Calculated properties

At the HSE06 level, an Au_i center in Al2AsSb (P-4m2) (ordered alloy, chemical potentials referenced to the elemental phases) (remark: a lower state may be missing; not checked against measurements) shows a formation energy with Fermi level in mid gap of 1.53 eV, a most stable charge with Fermi level in mid gap of 1 e, a formation energy with Fermi level at valence band top (charge +1) of 0.86 eV and a formation energy with Fermi level at valence band top (charge -1) of 3.04 eV.

At the r²SCAN-D4/SMD//B3LYP-D4 level, the aqueous cleavage of the Ge-Ge bond of Ge(OH)2-Ge on an edge of a ten-atom cage cut from germanium and capped with H, as on a (100) face (a cluster model of germanium) by water (direct pathway with no adduct intermediate, in pure water, 3 extra water molecules treated explicitly) (remark: this method missed its lab check) shows a Gibbs energy of the reactant complex relative to the separated reactants (25 °C) of 3.2 kJ/mol, a Gibbs energy of the intermediate relative to the separated reactants (with the bond broken and a new group on the center, 25 °C) of 109.7 kJ/mol, a Gibbs energy of the second transition state relative to the separated reactants (H transfer, 25 °C) of 105.6 kJ/mol and a Gibbs energy of the product complex relative to the separated reactants (25 °C) of 22.2 kJ/mol.

At the rev-vdW-DF2//r²SCAN+rVV10 level, the reaction Al(dmae)* + 2 F* → Al vacancy + AlF2(dmae)(g) (dmae = 2-dimethylaminoethoxide) at a top Al atom (originally bonded to 5 F) on (01-12) surface of α-AlF3 at its pentacoordinate site (lateral cell area of 1.92 nm²) (remark: not checked against measurements) shows a desorption energy of the etch product of 4.77 eV.

According to PBEsol ΔSCF on r²SCAN+rVV10 geometries, a surface Hf atom (bonded to 5 O, and to O of the adsorbate; 1.4 Å below the adsorbate-free surface's top heavy atom) beside reacted W(CO)6 (turned into C6H2NO6W (with NH2 from the slab, on Hf)) on aminated monoclinic HfO2(001), with 3.8 bridging NH2 and 3.8 bridging OH per nm² (coverage 0.95 per nm²) (remark: its lab check passed, but had no case like this; the surface is metastable, as it has a lower form; other products may be lower; less sure for a transition metal in a compound) has a core-level Hf 4f7/2 binding-energy shift (relative to the substrate's own line) of -0.05 eV.

At the r2SCAN level, scandium trialuminide (Pm-3m) (Cu3Au-type (L1_2), tensile loading in the [210] direction, zero transverse and shear stresses) shows a strain energy (at 1% tensile strain) of 1.0 meV/atom, a strain energy (at 2.5% tensile strain) of 6.1 meV/atom, a strain energy (at 5% tensile strain) of 22.3 meV/atom, a strain energy (at 7.5% tensile strain) of 44.7 meV/atom, a strain energy (at 10% tensile strain) of 70.1 meV/atom and a strain energy (at 12.5% tensile strain) of 98.2 meV/atom.

According to r²SCAN+rVV10, the reaction AlCl3(g) → AlCl2* + Cl* (dissociative adsorption; AlCl2 goes to the C atom and Cl to the Si atom) at two bonded surface atoms (bare Si and bare C) on otherwise H-passivated 4H-SiC (11-20) surface (periodic cell with a 1.07 nm² cross section) (remark: the saddle covers only a later part of the step; so low a frequency is only rough) has a lower bound on the transition state's imaginary frequency of 66 cm-1.

At the PBEsol level, Co transport along the (10-12)/[1-210] symmetric tilt grain boundary in hexagonal close-packed Ru (remark: the same calculation in r2SCAN missed its lab check) shows a segregation energy from its most stable site in bulk Ru (negative if bound) of -0.55 eV.

At the HSE06 ΔSCF on r²SCAN+rVV10 geometries level, a Cl atom (bonded to Zr; one of 4 alike) of intact adsorbed ZrCl4 on Si(100)-(2×1), with one F on each dimer atom (coverage 0.85 per nm²) (remark: not checked against measurements; at best metastable, as a reacted form is lower) shows a core-level Cl 2p3/2 binding-energy shift (relative to Cl bonded to Zr in gaseous ZrCl4) of -1.13 eV.

At the transition-state theory on PBEsol with r²SCAN+rVV10's prefactor level, a single In adatom at an A step (with a square microfacet) of Au(111) (remark: the same calculation in r2SCAN+rVV10 missed its lab check on barriers; only a scale, as the barrier is under 3 kT) shows a rate per path of hopping on the terrace (25 °C) of 5.4e+10 s⁻¹, a rate per path of hopping on the terrace (100 °C) of 9.7e+10 s⁻¹, a rate per path of hopping on the terrace (250 °C) of 1.9e+11 s⁻¹ and a rate per path of hopping on the terrace (400 °C) of 2.7e+11 s⁻¹.

At the level of a mean-field microkinetic model on r²SCAN+rVV10//rev-vdW-DF2 (worse than guessing on published processes), thermal ALD of Ti5Si3 on Si/Ti-terminated Ti5Si3(0001) using TiCl4 and then SiH2I2 (doses: 10 Pa for 2 s then 100 Pa for 10 s, with 5 s purges) (remark: this model missed its lab check; some by-products' volatility is assumed; self-limited growth, off the film's composition) shows a net Si growth per cycle (300 °C) of 0.34 atoms/nm², a net Ti growth per cycle (300 °C) of 0.17 atoms/nm², a net Si growth per cycle (400 °C) of 4.7 atoms/nm² and a net Ti growth per cycle (400 °C) of 2.4 atoms/nm².

According to ωB97M-V/SMD//B3LYP-D4, the third transition state in the aqueous cleavage of the Si-O bond of Si(OH)F2-OSiH3 (a cluster model of SiO2) by acid hydrolysis with H3O⁺ (4 further explicit waters, etchant at 1 mol/L, associative path; at this point: H transfer) has a Si-O Wiberg bond order (bond to the leaving group) of 0.47, an intrinsic atomic orbital charge on the central Si of 1.98 e and an intrinsic atomic orbital charge on the leaving O of -0.93 e.

According to LC-ωPBE-D3(BJ)/SMD//B3LYP-D4, hydrolysis of the Si–O bond in the SiO2 cluster model Si(OSiH3)(OH)2-OSiH3 by H2O in aqueous solution (associative mechanism, in pure water, 2 extra water molecules treated explicitly) (remark: this method missed its lab check; the change with temperature is unreliable) has a log10 of the Eyring rate per bond in s⁻¹ (80 °C, in pure water) of -2.3 and a log10 of the Eyring rate per bond in s⁻¹ (160 °C, in pure water) of -1.4.